First-principles data

| formula | space group | system | method | remark | result |
|---|---|---|---|---|---|
| gaseous Ni(tmeda)(C2H5)Cl | - | tmeda: tetramethylethylenediamine | ωB97M-V//ωB97X-D3(BJ) | a ground state's spin is unsure | ground-state spin multiplicity (2S+1) 3 |
| indium phosphide | - | Mn on the In site, charge -1, spin 5/2, about Td symmetry, nucleus: In with 4 P at 2.54 to 2.57 Å, 4.14 Å from the atom with the most spin, mean of 12 alike | HSE06 | the isotropic part lacks core polarization | ¹¹⁵In isotropic hyperfine constant 19.5 MHz; axial component of the ¹¹⁵In hyperfine tensor, (A∥ − a$_{iso}$)/2 0.78 MHz |
| aluminum nitride | - | Hf on the Al site paired with Zr on the Al site, ground-state configuration in each charge state | r2SCAN | not checked against measurements | (0/−) thermodynamic transition level above the valence band edge 4.35 eV; pressure coefficient of ε(0/-1) − E$_{V}$ 6 meV/GPa; d(E$_{C}$ − E$_{T}$)/dp, 0/-1 level 36 meV/GPa |
| Si$_{2}$Cl$_{6}$ adsorbate on a Mo/Si-terminated (110) slab of tetragonal MoSi$_{2}$ | - | - | r2SCAN+rVV10//rev-vdW-DF2 | the same calculation in rev-vdW-DF2 missed its lab check | binding energy to the surface (negative if bound) -1.96 eV; reaction energy to form it from the gases HCl, SiH$_{4}$ and H$_{2}$ -6.88 eV |
| Ge(001)-2×1 with all other surface sites capped by H | - | band of the umbrella of GeH3 bonded to Ge (2 modes per cell) at the reacting site after the step Ge2H6(g) → GeH3* + GeH3* (at the two atoms of one dimer (bare Ge and bare Ge)), slab model with a cell area of 2.6 nm² | PBEsol | the product may have lower forms | intensity-weighted band centre (harmonic) 725 cm^-1 |
| uncoated MgO(100) substrate | - | ordered monolayer of the carboxylic acid C13H26O2 (R-COOH → RCOO* + H*, R = dodecyl, H* on a surface anion), surface density 3.79 molecules per nm², 1 in each cell | optB88-vdW on rev-vdW-DF2 geometries | this kind of calculation missed its lab check; such changes were mostly too negative | work function change upon coating (vacuum level shift, no band bending) 0.86 eV |
| amorphous Ru$_{50}$Zr$_{50}$ with one Zr atom replaced by Ag | - | mean value over the sites sampled | r2SCAN | not checked against measurements; a learned potential made the glass; only 1 site gave a value | ΔE$_{sub}$, reference: bulk Ag, bulk Zr 1.87 eV |
| YAl3N4 | Cm | Li on Al's site, an ordered alloy, on the 2a site with 4 N neighbours at a mean 1.95 Å, in the growth that favours it most, with chemical potentials relative to the elements of -0.56 eV for Li and -2.23 eV for Al | r2SCAN with HSE06 band edges | the host itself is unstable; the chemical potentials are unsure; not checked against measurements | defect formation energy at the valence band maximum (q = 0) 2.30 eV; defect formation energy at the valence band maximum (q = -1) 4.08 eV; defect formation energy at the valence band maximum (q = -2) 5.72 eV; defect formation energy E^f for a mid-gap Fermi level 2.01 eV |